DFT results

formula  symmetry  system  method  average DOS within approximately ±0.4 eV of the Fermi level [states/eV per atom]
Ba₂RhCu₂  R3̄m  zinc incorporated on the copper sublattice (Zn_Cu), 1 in 14  PBEsol  0.853
WSnS₂Se₂  P6̄m2  -  HISS  0.182